YZn3 (space group Pnma, orthorhombic), at the r2SCAN equilibrium geometry, lattice constants ordered b < a < c / PBEsol + Boltzmann transport with a constant mean free path (remark: not checked against measurements) / transverse Lorentz-force magnetoresistance Δρ/ρ (mean over three axes, B × MFP = 100 T nm): 2.2 % / transverse Lorentz-force magnetoresistance Δρ/ρ (mean over three axes, B × MFP = 1000 T nm): 51 % / orbital contribution to the longitudinal magnetoresistance at Bλ = 100 T nm, averaged over x, y and z: 0.77 % / orbital contribution to the longitudinal magnetoresistance at Bλ = 1000 T nm, averaged over x, y and z: 14 %
rock-salt SnAs (space group Fm-3m, cubic), crystal structure from r2SCAN / r2SCAN + Boltzmann transport with a constant mean free path (remark: not checked against measurements) / transverse Lorentz-force magnetoresistance Δρ/ρ (mean over three axes, B × MFP = 100 T nm): 0.24 % / transverse Lorentz-force magnetoresistance Δρ/ρ (mean over three axes, B × MFP = 1000 T nm): 9.0 % / orbital contribution to the longitudinal magnetoresistance at Bλ = 100 T nm, averaged over x, y and z: 0.059 % / orbital contribution to the longitudinal magnetoresistance at Bλ = 1000 T nm, averaged over x, y and z: 3.4 %
LiCu2Ge (space group Fm-3m), r2SCAN structure / LAK + Boltzmann transport with a constant mean free path (remark: not checked against measurements) / transverse Lorentz-force magnetoresistance Δρ/ρ (mean over three axes, B × MFP = 100 T nm): 0.66 % / transverse Lorentz-force magnetoresistance Δρ/ρ (mean over three axes, B × MFP = 1000 T nm): 20 % / orbital contribution to the longitudinal magnetoresistance at Bλ = 100 T nm, averaged over x, y and z: 0.42 % / orbital contribution to the longitudinal magnetoresistance at Bλ = 1000 T nm, averaged over x, y and z: 14 %
CaZn5 (space group P6/mmm, hexagonal), crystal structure from r2SCAN / HSE06 + Boltzmann transport with a constant mean free path (remark: not checked against measurements) / transverse Lorentz-force magnetoresistance Δρ/ρ (mean over three axes, B × MFP = 100 T nm): 2.7 % / transverse Lorentz-force magnetoresistance Δρ/ρ (mean over three axes, B × MFP = 1000 T nm): 58 % / orbital contribution to the longitudinal magnetoresistance at Bλ = 100 T nm, averaged over x, y and z: 1.2 % / orbital contribution to the longitudinal magnetoresistance at Bλ = 1000 T nm, averaged over x, y and z: 18 %
TaCr2 (space group Fd-3m, cubic), crystal structure from r2SCAN / r2SCAN + SOC + Boltzmann transport with a constant mean free path (remark: not checked against measurements) / transverse Lorentz-force magnetoresistance Δρ/ρ (mean over three axes, B × MFP = 100 T nm): 0.34 % / transverse Lorentz-force magnetoresistance Δρ/ρ (mean over three axes, B × MFP = 1000 T nm): 15 % / orbital contribution to the longitudinal magnetoresistance at Bλ = 100 T nm, averaged over x, y and z: 0.18 % / orbital contribution to the longitudinal magnetoresistance at Bλ = 1000 T nm, averaged over x, y and z: 8.0 %
NbRh (space group P4/mmm), r2SCAN structure / r2SCAN + Boltzmann transport with a constant mean free path (remark: not checked against measurements; the lattice has imaginary phonons at 295 K in one or more functionals) / transverse Lorentz-force magnetoresistance Δρ/ρ (mean over three axes, B × MFP = 100 T nm): 0.42 % / transverse Lorentz-force magnetoresistance Δρ/ρ (mean over three axes, B × MFP = 1000 T nm): 13 % / orbital contribution to the longitudinal magnetoresistance at Bλ = 100 T nm, averaged over x, y and z: 0.16 % / orbital contribution to the longitudinal magnetoresistance at Bλ = 1000 T nm, averaged over x, y and z: 5.8 %
ScPt2In (space group Fm-3m, cubic), crystal structure from r2SCAN / HSE06 + Boltzmann transport with a constant mean free path (remark: not checked against measurements; the lattice has imaginary phonons at 295 K in one or more functionals) / transverse Lorentz-force magnetoresistance Δρ/ρ (mean over three axes, B × MFP = 100 T nm): 0.91 % / transverse Lorentz-force magnetoresistance Δρ/ρ (mean over three axes, B × MFP = 1000 T nm): 28 % / orbital contribution to the longitudinal magnetoresistance at Bλ = 100 T nm, averaged over x, y and z: 0.31 % / orbital contribution to the longitudinal magnetoresistance at Bλ = 1000 T nm, averaged over x, y and z: 8.5 %
Sc3SnB (space group Pm-3m, cubic), crystal structure from r2SCAN / LAK + Boltzmann transport with a constant mean free path (remark: not checked against measurements) / transverse Lorentz-force magnetoresistance Δρ/ρ (mean over three axes, B × MFP = 100 T nm): 8.1 % / transverse Lorentz-force magnetoresistance Δρ/ρ (mean over three axes, B × MFP = 1000 T nm): 170 % / orbital contribution to the longitudinal magnetoresistance at Bλ = 100 T nm, averaged over x, y and z: 4.1 % / orbital contribution to the longitudinal magnetoresistance at Bλ = 1000 T nm, averaged over x, y and z: 45 %
Ni2Ge (space group P63/mmc), r2SCAN structure / r2SCAN + Boltzmann transport with a constant mean free path (remark: not checked against measurements; the lattice has imaginary phonons at 295 K in one or more functionals) / transverse Lorentz-force magnetoresistance Δρ/ρ (mean over three axes, B × MFP = 100 T nm): 0.74 % / transverse Lorentz-force magnetoresistance Δρ/ρ (mean over three axes, B × MFP = 1000 T nm): 20 % / orbital contribution to the longitudinal magnetoresistance at Bλ = 100 T nm, averaged over x, y and z: 0.41 % / orbital contribution to the longitudinal magnetoresistance at Bλ = 1000 T nm, averaged over x, y and z: 11 %
BaMg4Ge3 (space group P4/mmm, tetragonal), crystal structure from r2SCAN / r2SCAN + Boltzmann transport with a constant mean free path (remark: not checked against measurements; its Fermi surface is small, so slight doping could change this greatly) / transverse Lorentz-force magnetoresistance Δρ/ρ (mean over three axes, B × MFP = 100 T nm): 4.0 % / transverse Lorentz-force magnetoresistance Δρ/ρ (mean over three axes, B × MFP = 1000 T nm): 150 % / orbital contribution to the longitudinal magnetoresistance at Bλ = 100 T nm, averaged over x, y and z: 0.19 % / orbital contribution to the longitudinal magnetoresistance at Bλ = 1000 T nm, averaged over x, y and z: 1.4 %
LaNiIn (space group P-62m, hexagonal), crystal structure from r2SCAN / r2SCAN + Boltzmann transport with a constant mean free path (remark: not checked against measurements) / transverse Lorentz-force magnetoresistance Δρ/ρ (mean over three axes, B × MFP = 100 T nm): 2.5 % / transverse Lorentz-force magnetoresistance Δρ/ρ (mean over three axes, B × MFP = 1000 T nm): 65 % / orbital contribution to the longitudinal magnetoresistance at Bλ = 100 T nm, averaged over x, y and z: 1.4 % / orbital contribution to the longitudinal magnetoresistance at Bλ = 1000 T nm, averaged over x, y and z: 25 %
Ti5Ge3 (space group P63/mcm, hexagonal), crystal structure from r2SCAN / HSE06 + Boltzmann transport with a constant mean free path (remark: not checked against measurements) / transverse Lorentz-force magnetoresistance Δρ/ρ (mean over three axes, B × MFP = 100 T nm): 1.4 % / transverse Lorentz-force magnetoresistance Δρ/ρ (mean over three axes, B × MFP = 1000 T nm): 35 % / orbital contribution to the longitudinal magnetoresistance at Bλ = 100 T nm, averaged over x, y and z: 0.51 % / orbital contribution to the longitudinal magnetoresistance at Bλ = 1000 T nm, averaged over x, y and z: 12 %
Ca3Ga5 (space group Cmcm, orthorhombic), structure optimized with r2SCAN, axes chosen so that c > b > a / r2SCAN + SOC + Boltzmann transport with a constant mean free path (remark: not checked against measurements) / transverse Lorentz-force magnetoresistance Δρ/ρ (mean over three axes, B × MFP = 100 T nm): 2.2 % / transverse Lorentz-force magnetoresistance Δρ/ρ (mean over three axes, B × MFP = 1000 T nm): 67 % / orbital contribution to the longitudinal magnetoresistance at Bλ = 100 T nm, averaged over x, y and z: 0.64 % / orbital contribution to the longitudinal magnetoresistance at Bλ = 1000 T nm, averaged over x, y and z: 10 %
Pd2As (space group Cmc21, orthorhombic), DFT-r2SCAN optimised structure, a_0 < c_0 < b_0 / PBEsol + Boltzmann transport with a constant mean free path (remark: not checked against measurements) / transverse Lorentz-force magnetoresistance Δρ/ρ (mean over three axes, B × MFP = 100 T nm): 2.3 % / transverse Lorentz-force magnetoresistance Δρ/ρ (mean over three axes, B × MFP = 1000 T nm): 78 % / orbital contribution to the longitudinal magnetoresistance at Bλ = 100 T nm, averaged over x, y and z: 1.0 % / orbital contribution to the longitudinal magnetoresistance at Bλ = 1000 T nm, averaged over x, y and z: 20 %
Li2MgIn (space group Fm-3m), r2SCAN structure / r2SCAN + SOC + Boltzmann transport with a constant mean free path (remark: not checked against measurements) / transverse Lorentz-force magnetoresistance Δρ/ρ (mean over three axes, B × MFP = 100 T nm): 0.66 % / transverse Lorentz-force magnetoresistance Δρ/ρ (mean over three axes, B × MFP = 1000 T nm): 27 % / orbital contribution to the longitudinal magnetoresistance at Bλ = 100 T nm, averaged over x, y and z: 0.36 % / orbital contribution to the longitudinal magnetoresistance at Bλ = 1000 T nm, averaged over x, y and z: 15 %
SrIrIn4 (space group Pmma, orthorhombic), r2SCAN-optimized geometry with lattice parameters b < c < a / HSE06 + Boltzmann transport with a constant mean free path (remark: not checked against measurements) / transverse Lorentz-force magnetoresistance Δρ/ρ (mean over three axes, B × MFP = 100 T nm): 1.7 % / transverse Lorentz-force magnetoresistance Δρ/ρ (mean over three axes, B × MFP = 1000 T nm): 47 % / orbital contribution to the longitudinal magnetoresistance at Bλ = 100 T nm, averaged over x, y and z: 0.52 % / orbital contribution to the longitudinal magnetoresistance at Bλ = 1000 T nm, averaged over x, y and z: 9.1 %
LuPb3 (space group Pm-3m, cubic), crystal structure from r2SCAN / LAK + Boltzmann transport with a constant mean free path (remark: not checked against measurements) / transverse Lorentz-force magnetoresistance Δρ/ρ (mean over three axes, B × MFP = 100 T nm): 2.8 % / transverse Lorentz-force magnetoresistance Δρ/ρ (mean over three axes, B × MFP = 1000 T nm): 54 % / orbital contribution to the longitudinal magnetoresistance at Bλ = 100 T nm, averaged over x, y and z: 2.1 % / orbital contribution to the longitudinal magnetoresistance at Bλ = 1000 T nm, averaged over x, y and z: 30 %
NbIrSi (space group Pnma, orthorhombic), at the r2SCAN equilibrium geometry, lattice constants ordered b < a < c / PBEsol + Boltzmann transport with a constant mean free path (remark: not checked against measurements) / transverse Lorentz-force magnetoresistance Δρ/ρ (mean over three axes, B × MFP = 100 T nm): 2.0 % / transverse Lorentz-force magnetoresistance Δρ/ρ (mean over three axes, B × MFP = 1000 T nm): 71 % / orbital contribution to the longitudinal magnetoresistance at Bλ = 100 T nm, averaged over x, y and z: 0.82 % / orbital contribution to the longitudinal magnetoresistance at Bλ = 1000 T nm, averaged over x, y and z: 18 %
SrAl2Si2 (space group P-3m1, trigonal), crystal structure from r2SCAN / r2SCAN + SOC + Boltzmann transport with a constant mean free path (remark: not checked against measurements) / transverse Lorentz-force magnetoresistance Δρ/ρ (mean over three axes, B × MFP = 100 T nm): 3.3 % / transverse Lorentz-force magnetoresistance Δρ/ρ (mean over three axes, B × MFP = 1000 T nm): 140 % / orbital contribution to the longitudinal magnetoresistance at Bλ = 100 T nm, averaged over x, y and z: 0.99 % / orbital contribution to the longitudinal magnetoresistance at Bλ = 1000 T nm, averaged over x, y and z: 16 %
ZrIn3 (space group I4/mmm), r2SCAN structure / LAK + Boltzmann transport with a constant mean free path (remark: not checked against measurements) / transverse Lorentz-force magnetoresistance Δρ/ρ (mean over three axes, B × MFP = 100 T nm): 1.4 % / transverse Lorentz-force magnetoresistance Δρ/ρ (mean over three axes, B × MFP = 1000 T nm): 45 % / orbital contribution to the longitudinal magnetoresistance at Bλ = 100 T nm, averaged over x, y and z: 0.96 % / orbital contribution to the longitudinal magnetoresistance at Bλ = 1000 T nm, averaged over x, y and z: 27 %
Ti2ReB2 (space group P4/mbm, tetragonal), crystal structure from r2SCAN / r2SCAN + SOC + Boltzmann transport with a constant mean free path (remark: not checked against measurements) / transverse Lorentz-force magnetoresistance Δρ/ρ (mean over three axes, B × MFP = 100 T nm): 1.2 % / transverse Lorentz-force magnetoresistance Δρ/ρ (mean over three axes, B × MFP = 1000 T nm): 37 % / orbital contribution to the longitudinal magnetoresistance at Bλ = 100 T nm, averaged over x, y and z: 0.38 % / orbital contribution to the longitudinal magnetoresistance at Bλ = 1000 T nm, averaged over x, y and z: 4.6 %
Hf2SnC MAX phase, crystal structure from r2SCAN / LAK + Boltzmann transport with a constant mean free path (remark: not checked against measurements) / transverse Lorentz-force magnetoresistance Δρ/ρ (mean over three axes, B × MFP = 100 T nm): 0.75 % / transverse Lorentz-force magnetoresistance Δρ/ρ (mean over three axes, B × MFP = 1000 T nm): 24 % / orbital contribution to the longitudinal magnetoresistance at Bλ = 100 T nm, averaged over x, y and z: 0.25 % / orbital contribution to the longitudinal magnetoresistance at Bλ = 1000 T nm, averaged over x, y and z: 6.2 %
Lu4C7 (space group P21/c, monoclinic), DFT-r2SCAN optimised structure, a_0 < c_0 < b_0 / r2SCAN + SOC + Boltzmann transport with a constant mean free path (remark: not checked against measurements; its Fermi surface is small, so slight doping could change this greatly; it has a gap, or nearly one, in some functional, so may be no metal) / transverse Lorentz-force magnetoresistance Δρ/ρ (mean over three axes, B × MFP = 100 T nm): 2.1 % / transverse Lorentz-force magnetoresistance Δρ/ρ (mean over three axes, B × MFP = 1000 T nm): 120 % / orbital contribution to the longitudinal magnetoresistance at Bλ = 100 T nm, averaged over x, y and z: 0.33 % / orbital contribution to the longitudinal magnetoresistance at Bλ = 1000 T nm, averaged over x, y and z: 2.3 %
TiPdGe (space group Pnma), r2SCAN structure, axes b < a < c / r2SCAN + Boltzmann transport with a constant mean free path (remark: not checked against measurements; its Fermi surface is small, so slight doping could change this greatly) / transverse Lorentz-force magnetoresistance Δρ/ρ (mean over three axes, B × MFP = 100 T nm): 5.8 % / transverse Lorentz-force magnetoresistance Δρ/ρ (mean over three axes, B × MFP = 1000 T nm): 200 % / orbital contribution to the longitudinal magnetoresistance at Bλ = 100 T nm, averaged over x, y and z: 0.93 % / orbital contribution to the longitudinal magnetoresistance at Bλ = 1000 T nm, averaged over x, y and z: 17 %
SnNb3S6 (space group P63/mcm, hexagonal), crystal structure from r2SCAN / LAK + Boltzmann transport with a constant mean free path (remark: not checked against measurements) / transverse Lorentz-force magnetoresistance Δρ/ρ (mean over three axes, B × MFP = 100 T nm): 2.1 % / transverse Lorentz-force magnetoresistance Δρ/ρ (mean over three axes, B × MFP = 1000 T nm): 54 % / orbital contribution to the longitudinal magnetoresistance at Bλ = 100 T nm, averaged over x, y and z: 0.21 % / orbital contribution to the longitudinal magnetoresistance at Bλ = 1000 T nm, averaged over x, y and z: 1.1 %
CaPb (space group P4/mmm, tetragonal), crystal structure from r2SCAN / r2SCAN + SOC + Boltzmann transport with a constant mean free path (remark: not checked against measurements; the lattice has imaginary phonons at 295 K in one or more functionals) / transverse Lorentz-force magnetoresistance Δρ/ρ (mean over three axes, B × MFP = 100 T nm): 0.64 % / transverse Lorentz-force magnetoresistance Δρ/ρ (mean over three axes, B × MFP = 1000 T nm): 21 % / orbital contribution to the longitudinal magnetoresistance at Bλ = 100 T nm, averaged over x, y and z: 0.22 % / orbital contribution to the longitudinal magnetoresistance at Bλ = 1000 T nm, averaged over x, y and z: 8.7 %
LuPtSi (space group Pnma, orthorhombic), at the r2SCAN equilibrium geometry, lattice constants ordered b < a < c / HSE06 + Boltzmann transport with a constant mean free path (remark: not checked against measurements) / transverse Lorentz-force magnetoresistance Δρ/ρ (mean over three axes, B × MFP = 100 T nm): 2.3 % / transverse Lorentz-force magnetoresistance Δρ/ρ (mean over three axes, B × MFP = 1000 T nm): 45 % / orbital contribution to the longitudinal magnetoresistance at Bλ = 100 T nm, averaged over x, y and z: 1.4 % / orbital contribution to the longitudinal magnetoresistance at Bλ = 1000 T nm, averaged over x, y and z: 25 %
Heusler Pd2ScAl (space group Fm-3m), r2SCAN structure / LAK + Boltzmann transport with a constant mean free path (remark: not checked against measurements; the lattice has imaginary phonons at 295 K in one or more functionals) / transverse Lorentz-force magnetoresistance Δρ/ρ (mean over three axes, B × MFP = 100 T nm): 0.85 % / transverse Lorentz-force magnetoresistance Δρ/ρ (mean over three axes, B × MFP = 1000 T nm): 25 % / orbital contribution to the longitudinal magnetoresistance at Bλ = 100 T nm, averaged over x, y and z: 0.25 % / orbital contribution to the longitudinal magnetoresistance at Bλ = 1000 T nm, averaged over x, y and z: 6.7 %
ScCo2Si2 (space group I4/mmm, tetragonal), crystal structure from r2SCAN / LAK + Boltzmann transport with a constant mean free path (remark: not checked against measurements) / transverse Lorentz-force magnetoresistance Δρ/ρ (mean over three axes, B × MFP = 100 T nm): 0.30 % / transverse Lorentz-force magnetoresistance Δρ/ρ (mean over three axes, B × MFP = 1000 T nm): 13 % / orbital contribution to the longitudinal magnetoresistance at Bλ = 100 T nm, averaged over x, y and z: 0.15 % / orbital contribution to the longitudinal magnetoresistance at Bλ = 1000 T nm, averaged over x, y and z: 8.9 %
Sc2RuSi2 (space group C2/m, monoclinic), r2SCAN-optimized geometry with lattice parameters b < c < a / r2SCAN + SOC + Boltzmann transport with a constant mean free path (remark: not checked against measurements) / transverse Lorentz-force magnetoresistance Δρ/ρ (mean over three axes, B × MFP = 100 T nm): 1.5 % / transverse Lorentz-force magnetoresistance Δρ/ρ (mean over three axes, B × MFP = 1000 T nm): 52 % / orbital contribution to the longitudinal magnetoresistance at Bλ = 100 T nm, averaged over x, y and z: 0.77 % / orbital contribution to the longitudinal magnetoresistance at Bλ = 1000 T nm, averaged over x, y and z: 20 %
Zr2NiP2 (space group P63/mmc, hexagonal), crystal structure from r2SCAN / r2SCAN + SOC + Boltzmann transport with a constant mean free path (remark: not checked against measurements) / transverse Lorentz-force magnetoresistance Δρ/ρ (mean over three axes, B × MFP = 100 T nm): 3.2 % / transverse Lorentz-force magnetoresistance Δρ/ρ (mean over three axes, B × MFP = 1000 T nm): 83 % / orbital contribution to the longitudinal magnetoresistance at Bλ = 100 T nm, averaged over x, y and z: 0.88 % / orbital contribution to the longitudinal magnetoresistance at Bλ = 1000 T nm, averaged over x, y and z: 12 %
MgAg2In (space group Fm-3m, cubic), crystal structure from r2SCAN / LAK + Boltzmann transport with a constant mean free path (remark: not checked against measurements; the lattice has imaginary phonons at 295 K in one or more functionals) / transverse Lorentz-force magnetoresistance Δρ/ρ (mean over three axes, B × MFP = 100 T nm): 1.1 % / transverse Lorentz-force magnetoresistance Δρ/ρ (mean over three axes, B × MFP = 1000 T nm): 25 % / orbital contribution to the longitudinal magnetoresistance at Bλ = 100 T nm, averaged over x, y and z: 0.49 % / orbital contribution to the longitudinal magnetoresistance at Bλ = 1000 T nm, averaged over x, y and z: 16 %